Simulation summary

Formula; Space group; System; Theory; Remark; Result
GaSr2BaO4F; I4/mcm, #140; N(O) defect, in the growth that favours it most; r²SCAN with HSE06 band edges; -; formation energy at the VBM for charge state +1 0.36 eV
ordered Ba0.5Sr0.5ZnOSe; P3m1, #156; V(Sr) defect, in the growth that favours it most; r²SCAN with HSE06 band edges; further charges may be stable; "formation energy at the VBM for charge state +4 0.07 eV; formation energy at the VBM for charge state +3 1.25 eV; formation energy at the VBM for charge state +2 1.89 eV"
Li4Ca2MgSi2N6; C2/m; Cu on Mg's site, in the growth that favours it most; r²SCAN with HSE06 band edges; -; formation energy at the VBM for charge state +1 0.50 eV
scheelite-type VScO4; -; Si(V) defect, in the growth that favours it most; r²SCAN with HSE06 band edges; -; "formation energy at the VBM for charge state 0 2.16 eV; formation energy at the VBM for charge state -1 3.04 eV"
Na2HgO2; I4/mmm; La on Hg's site, in the growth that favours it most; r²SCAN with HSE06 band edges; further charges may be stable; formation energy at the VBM for charge state +1 1.25 eV
ordered K1.25Na0.75MoO4; P1, #1; Nb(Mo) defect, site 1a at 0.01 1.01 0.72, in the growth that favours it most; r²SCAN with HSE06 band edges; further charges may be stable; "formation energy at the VBM for charge state 0 2.41 eV; formation energy at the VBM for charge state -1 4.22 eV"
HfGe2O6; C2/c; Ge on Hf's site, in the growth that favours it most; r²SCAN with HSE06 band edges; -; "formation energy at the VBM for charge state +1 -0.13 eV; formation energy at the VBM for charge state 0 0.95 eV; formation energy at the VBM for charge state -1 5.97 eV; formation energy at the VBM for charge state -2 10.78 eV"
Ta6O19Te2; P6_3/m, #176; C(O) defect, site 12i at 0.06 0.63 0.56, in the growth that favours it most; r²SCAN+rVV10 with HSE06 band edges; further charges may be stable; "formation energy at the VBM for charge state +4 -3.83 eV; formation energy at the VBM for charge state +3 -0.88 eV"